Simulation summary

Calculations on wz-AlN:Ca,Ti with 16.7% Ca and 16.7% Ti as percentages of all cation sites ((0001)-oriented film at -3% biaxial strain, single Al32Ca8Ti8N48 special quasirandom structure, lowest unconstrained polarization-switching path found for 48 formula units) with r2SCAN+rVV10 yield a volume per cation site (at the transition state) of 23.11 Å³, a c/a ratio (at the transition state) of 1.704 and a calculated band gap (at the transition state) of 1.76 eV.
Calculations on the reaction CH3OH* → CH3O* + H* on Mo(110) precovered with 1.8 CH2CHCHCH2 per nm² (1.12 nm² cell) with r2SCAN+rVV10//rev-vdW-DF2 (remark: the same calculation in rev-vdW-DF2 missed its lab check on clean surfaces' barriers; the layer has a lower arrangement that the search missed; any barrier to entering the layer is left out) yield an energy of the transition state relative to the gas-phase reactant of -0.79 eV.
Calculations on the recoil ejection of Ru from the surface of Ru(0001), with a quarter layer of O in hcp hollows (2×2) (0 K, 1.01 nm² cell, one trajectory: Ru kicked outward along the normal with 9.66 eV, 10 Ru-Ru and 1 Ru-O bonds to the surface, 1.14 Å below the topmost atom) with r2SCAN molecular dynamics yield a kinetic energy of the Ru along the normal (at 127.47 fs) of 1.20 eV and a kinetic energy of the Ru along the normal (at 163.47 fs) of 0.85 eV.
With r2SCAN+rVV10, we obtain for a zero-bias MIM junction of FE Hf0.5Zr0.5O2(001) (Pca2_1) with Mo(110) on both sides (8 cation planes thick, ordered alloy, bcc Mo strained to fit the film, abrupt single-domain model, polarization counted from cubic fluorite, with Ti in place of the metal of the electrode's first plane at its top interface, polarized toward the top interface, at the interface that the polarization points toward) (remark: not checked against measurements; the film reconstructed here) an areal density of contacts from the film's Hf to the electrode's Ti of 12.6 per nm², a shortest length of contacts from the film's Hf to the electrode's Ti of 2.87 Å and a mean length of contacts from the film's Hf to the electrode's Ti of 3.25 Å.
With HSE06 ΔSCF on r2SCAN geometries, we obtain for an Al atom occupying a Ga lattice site next to a Sn atom occupying a Ga lattice site in beta-Ga2O3 (charge +1, on the Ga site with 6 O at 1.94 to 2.07 Å, atom: Al with 6 O at 1.86 to 2.05 Å, part of the defect) (remark: such values missed their lab check, which had only other elements) a core-level Al 2p binding-energy shift (relative to Al on Ga's site at charge 0) of 0.47 eV.
Calculations on F on C's site next to Si on C's site in 4H-SiC (P63mc) (4H polytype, charge +1, on the C site with 4 Si at 1.89 Å) with DFT-r2SCAN (remark: such values missed their lab check) yield an initial-state C 1s binding-energy shift from the perfect crystal (mean over 2 atoms 2.5 Å from the defect's centre) of 0.39 eV, an initial-state C 1s binding-energy shift from the perfect crystal (one atom 3.3 Å from the defect's centre) of 0.88 eV, an initial-state C 1s binding-energy shift from the perfect crystal (one atom 3.4 Å from the defect's centre) of 0.93 eV, an initial-state C 1s binding-energy shift from the perfect crystal (mean over 2 atoms 3.8 Å from the defect's centre) of 0.41 eV and an initial-state C 1s binding-energy shift from the perfect crystal (one atom 4.4 Å from the defect's centre) of 0.75 eV.
With r2SCAN+rVV10//rev-vdW-DF2, we obtain for I atom on the mixed Ni/Si-terminated NiSi(111) surface bearing 1.7 CH2CHCH2/nm² (simulation cell of 1.16 nm² in the surface plane) (remark: the same calculation in rev-vdW-DF2 missed its lab check on clean surfaces) an adsorption energy (negative if bound) of -3.01 eV and a change in adsorption energy from the clean surface (positive if weaker) of -0.10 eV.
Calculations on the reaction Al(CH3)3I(a) + Cu(a) → Al(CH3)2I(a) + Cu(CH3)(a) on Al/Cu-terminated (001) η2-CuAl (axis setting b < c < a) with RPBE//rev-vdW-DF2 (remark: the barrier may be too low, as DFT didn't follow the whole path) yield an activation barrier from the separately adsorbed reactants of 0.40 eV.